| Crystal | Symmetry | Case | Theory | Cell volume per atom [Å3/atom] |
|---|---|---|---|---|
| Mo2ZnO4 | Fd-3m | -1.5% strain applied along the [110] axis | PET-MAD-S 1.6 (machine-learned potential) | 11.1 |